Simulation summary

r2SCAN+rVV10 predicts that a t-ZrO2 (101) slab in vacuum (P42/nmc, 6 cation layers) (indexed on a 3.6 × 3.6 × 5.2 Å cell, bare, doped with 1 Ti for Zr per 45 Å² cell, dopants in the middle layers) (remark: not checked against measurements) has a ΔE_sol (host + rutile TiO2 → doped host + monoclinic ZrO2) of 0.291 eV per Ti and a size of the change in the vacuum-level discontinuity caused by doping of 0.02 eV.